transition-state theory on rev-vdW-DF2//r²SCAN+rVV10 (no better than guessing on published processes) gives the initial uptake of bis(ethylbenzene)molybdenum after the inhibitor butanal (100 Pa; a full layer wherever it stays) on bare W(110) against amorphous Si3N4 having 4.3 NH2 and 4.3 NH sites per nm² (precursor pressure of 10 Pa) (remark: this method missed its lab check on sticking probabilities; first steps on ideal surfaces, not a film's selectivity; one patch of a glass that a learned potential made; the slab has a lower form; this approach missed its lab check on selectivity; uptake on Si3N4 is rough; uptake on W(110) may be too high) a log10 of the uptake rate ratio of W(110) to Si3N4 at 150 °C of -2.8, a log10 of the uptake rate ratio of W(110) to Si3N4 at 250 °C of -2.3 and a log10 of the uptake rate ratio of W(110) to Si3N4 at 350 °C of -1.9.